| Crystal | Symmetry | System | Method | Remark | Formation enthalpy [eV] |
|---|---|---|---|---|---|
| OsRuAs4 | P2/m | neutral As vacancy (next to 1 As, 1 Os and 2 Ru), 24-atom cell, from the pure elements | SCAN | doubtful: it includes the strain energy of another functional's geometry | 3.8 |
| monoclinic ordered AlP0.4As0.6 | Cm | neutral Al monovacancy (VAl) (site 2 of 5), 30-atom cell, from the pure elements | DFT-PBEsol | - | 4.4 |
| BaPtSi3 | I4mm | neutral Pt vacancy, 25-atom cell, from the pure elements | DFT-r2SCAN | - | 3.4 |
| Sc2AlN3 | I4/mmm | neutral Al-on-Sc antisite, 30-atom cell, from the pure elements | PET-OMat-S (machine-learned potential) | - | 1.6 |
| tetragonal ZrHfCN | P4/mmm | neutral N monovacancy (VN), 32-atom cell, from the pure elements | SevenNet-l3i5 (machine-learned potential) | - | 3.4 |
| alpha-ZrSi | Pnma | neutral Si vacancy, 32-atom cell, Si-rich | DFT-PBE | doubtful: it includes the strain energy of another functional's geometry | 2.8 |
| ScCdInO4 | R3m | neutral Sc-on-Cd antisite, 49-atom cell, from the pure elements | DFT-r2SCAN | - | -5.4 |
| hexagonal WSiC2 | P6_3mc | neutral antisite Si on the C sublattice (SiC) (4-fold site), 32-atom cell, from the pure elements | DFT-PBEsol | - | 1.1 |
| clausthalite (lead selenide) | - | neutral O interstitial (O_i), 32-atom cell, Pb-rich | DFT-r2SCAN | doubtful: it includes the strain energy of another functional's geometry | -0.4 |
| monoclinic ordered Ge0.9375Si0.0625 | Pm | neutral Ge monovacancy (VGe) (site 2 of 15), 32-atom cell, Ge-rich | DFT-r2SCAN | doubtful: it includes the strain energy of another functional's geometry | 2.9 |
| monoclinic RuRhAl2 | Pm | neutral Ru monovacancy (VRu) (site 1 of 3), 24-atom cell, from the pure elements | PET-MAD-S 1.6 (machine-learned potential) | - | 1.6 |
| monoclinic ordered Hf0.5Ti0.5Si1.5Ge0.5 | Cm | neutral Si monovacancy (VSi) (next to 1 Ge, 1 Si and 4 Ti), 24-atom cell, from the pure elements | DFT-r2SCAN | - | 0.5 |
| orthorhombic ordered Sn0.5Ge0.5O2 | Cmmm | neutral Sn monovacancy (VSn), 24-atom cell, from the pure elements | DFT-PBEsol | doubtful | 11.0 |
| MgZn2-type ZrOs2 | - | neutral Os monovacancy (VOs) (6-fold site), 36-atom cell, Os-rich | SevenNet-0 (machine-learned potential) | - | 2.0 |
| D023 zirconium trialuminide | I4/mmm | neutral antisite Zr on the Al sublattice (ZrAl) (site 1 of 3), 40-atom cell, Al-rich | PET-OMAD-S (machine-learned potential) | - | 3.6 |
| monoclinic ordered Sn0.125Si0.875C | Pm | neutral Si monovacancy (VSi) (site 5 of 7), 32-atom cell, from the pure elements | LAK | doubtful: it includes the strain energy of another functional's geometry | 6.3 |
| rhombohedral ordered Ge0.5Si2.5N4 | R-3m | neutral N monovacancy (VN) (next to 4 Si), 28-atom cell, from the pure elements | PBE+D3(BJ) | doubtful: it includes the strain energy of another functional's geometry | 5.7 |
| trigonal ordered W0.5Mo0.5S0.5Te1.5 | P3m1 | neutral W monovacancy (VW), 24-atom cell, from the pure elements | PET-MAD-S 1.6 (machine-learned potential) | doubtful: it includes the strain energy of another functional's geometry | 2.7 |
| rhombohedral LiAl (lithium aluminide) | R-3m | neutral Al monovacancy (VAl), under +2% of biaxial strain in the (111) plane, 32-atom cell, Li-rich | DFT-PBEsol | - | 0.6 |
| monoclinic Ti3CN2 | C2/m | neutral antisite N on the C sublattice (NC), 30-atom cell, from the pure elements | DFT-PBEsol | - | -1.9 |
| trigonal ordered In0.75Ga0.25Te0.5Se0.5 | P3m1 | neutral antisite Ga on the Te sublattice (GaTe) (next to 3 In), 32-atom cell, from the pure elements | PBE+D3(BJ) | doubtful | 1.8 |
| LiPd2Sn | Fm-3m | neutral Pd vacancy, 32-atom cell, from the pure elements | DFT (LDA) | doubtful: it includes the strain energy of another functional's geometry | 1.1 |
| rhombohedral ordered Sn0.5Ge0.5Se0.5Te0.5 | R3m | neutral Sn monovacancy (VSn), 28-atom cell, from the pure elements | RPBE | doubtful: it includes the strain energy of another functional's geometry | 0.3 |
| NbPBr | P-6m2 | neutral Nb vacancy (next to 6 Br), under -0.75% of biaxial strain in the (0001) plane, 24-atom cell, from the pure elements | DFT (LDA) | doubtful: it includes the strain energy of another functional's geometry | 0.8 |
| InGaPSb | P3m1 | neutral In-on-Sb antisite, 36-atom cell, from the pure elements | DFT-PBE | - | 0.6 |
| chalcopyrite lithium indium telluride | - | neutral In monovacancy (VIn), 32-atom cell, from the pure elements | AM05 | doubtful: it includes the strain energy of another functional's geometry | 2.6 |
| W | Im-3m | neutral C interstitial, 32-atom cell, from the pure elements | DFT-PBE | - | 2.0 |
| rhombohedral ordered Mg0.5Zn0.5O | R-3m | neutral antisite Zn on the Mg sublattice (ZnMg), 28-atom cell, from the pure elements | PET-OMat-S (machine-learned potential) | - | 2.8 |
| hexagonal WMo2TiSe8 | P-6m2 | neutral antisite Ti on the Mo sublattice (TiMo), 36-atom cell, from the pure elements | PBE+D3(BJ) | - | -0.4 |
| CsCl-type ruthenium aluminide | - | neutral N interstitial (N_i), 32-atom cell, Al-rich | MACE-MPA-0 (machine-learned potential) | - | 0.6 |
| CsCl-type ruthenium monosilicide | - | neutral antisite Si on the Ru sublattice (SiRu), 32-atom cell, Si-rich | DFT-PBE | - | 2.9 |
| tetragonal ordered Sc0.5Al0.5N | P4/mmm | neutral Al monovacancy (VAl), 32-atom cell, from the pure elements | TPSS | doubtful: it includes the strain energy of another functional's geometry | 6.4 |